Simulation summary

- LaY2Al9 (C2/m, No. 12), neutral vacant aluminum site (site 3 of 3), 36-atom cell: MS-B86bl DOS within ~0.4 eV of EF 0.481 states/eV per atom
- Li2ScMnS4 (P2/m, No. 10): HSE12s DOS within ~0.4 eV of EF 0.126 states/eV per atom, spin polarization ratio near the Fermi energy 98.63 %, maximum local spin moment 4.247 μ_B
- Y3Ag3Ga8 (C2/m), Ca substituting for Y (17-fold site), 1 in 6: HSE DOS within ~0.4 eV of EF 0.189 states/eV per atom
- Y2Pd3CuGa4 (P-4m2, No. 115), neutral vacant palladium site (5-fold site), 30-atom cell: AM05 DOS within ~0.4 eV of EF 0.570 states/eV per atom
- CdO (Fm-3m), Ni substituting for Cd, 1 in 16: GGA-PBEsol DOS within ~0.4 eV of EF 0.229 states/eV per atom, spin polarization ratio near the Fermi energy -19.98 %, net spin magnetic moment per cell 2.058 μ_B, maximum local spin moment 1.530 μ_B
- Hf2ZrNbS8 (P-3m1, No. 164), antimony incorporated on the sulfur sublattice (site 1 of 4), 1 in 24: r2SCAN+SOC DOS within ~0.4 eV of EF 0.281 states/eV per atom
- CsUTiTe5 (Pmma, No. 51): r²SCAN DOS within ~0.4 eV of EF 0.531 states/eV per atom, spin polarization ratio near the Fermi energy 43.91 %, maximum local spin moment 2.271 μ_B
- ordered Zr0.5Ti1.5CS (P3m1, No. 156), neutral vacant carbon site (next to 6 Ti), 32-atom cell: SCAN+rVV10 DOS within ~0.4 eV of EF 0.422 states/eV per atom
- Pt3In8Ga (Pm-3m, No. 221), neutral vacant platinum site, 24-atom cell: rMS-RPBEl DOS within ~0.4 eV of EF 0.351 states/eV per atom
- Sc2AgGa2 (P4/mbm, No. 127): HSE DOS within ~0.4 eV of EF 0.481 states/eV per atom
- Ba2Pt4InSn (P-3m1, No. 164), neutral tin-on-platinum antisite (next to 3 Pt and 3 Sn), 32-atom cell: r²SCAN DOS within ~0.4 eV of EF 0.408 states/eV per atom
- Ag4GaSn (C2/m, No. 12), neutral interstitial boron, 24-atom cell: r²SCAN DOS within ~0.4 eV of EF 0.286 states/eV per atom
- TaIrSi (Pnma, No. 62), hafnium incorporated on the tantalum sublattice, 12.5% Hf: SCAN+rVV10 DOS within ~0.4 eV of EF 0.319 states/eV per atom
- YIrZn (Cmcm), Co substituting for Ir, 1 in 12: r²SCAN DOS within ~0.4 eV of EF 0.483 states/eV per atom
- La2Ir4AlSn3 (P-4m2, No. 115), neutral vacant lanthanum site, 30-atom cell: vdW-DF-C09 DOS within ~0.4 eV of EF 0.606 states/eV per atom
- Ca3Ir2Ga (R-3c, No. 167), silicon incorporated on the gallium sublattice, 1 in 4: HSE DOS within ~0.4 eV of EF 0.435 states/eV per atom
- YAgIn5 (P4/mmm, No. 123), cadmium incorporated on the silver sublattice, 1 in 4: vdW-DF DOS within ~0.4 eV of EF 0.403 states/eV per atom
- In2Se (P-3m1), Cd substituting for In, 1 in 18: HSE (remark: doubtful) DOS within ~0.4 eV of EF 0.221 states/eV per atom
- gamma-pentaniobium trisilicide, lithium incorporated on the silicon sublattice, 1 in 12: HSE (remark: doubtful: the average over energy may be far from the value at the Fermi level itself, and can even change the other way) DOS within ~0.4 eV of EF 0.465 states/eV per atom
- V2AlC MAX phase (P63/mmc), Si substituting for C, 1 in 8: LAK DOS within ~0.4 eV of EF 0.576 states/eV per atom
- Ta3Mo (P4/nmm, No. 129), neutral vacant molybdenum site, 32-atom cell: HSE DOS within ~0.4 eV of EF 0.858 states/eV per atom
- In3GaN2As2 (Amm2), neutral As vacancy, 32-atom cell: r2SCAN+SOC DOS within ~0.4 eV of EF 0.185 states/eV per atom
- MoSiC2 (P-4m2, No. 115), chromium incorporated on the molybdenum sublattice, 25% Cr: DFT-LDA DOS within ~0.4 eV of EF 0.595 states/eV per atom, spin polarization ratio near the Fermi energy -0.33 %, net spin magnetic moment per cell 2.444 μ_B, maximum local spin moment 1.833 μ_B
- Mg2NiAg (Fm-3m, No. 225), copper incorporated on the silver sublattice, 1 in 8: r²SCAN DOS within ~0.4 eV of EF 0.410 states/eV per atom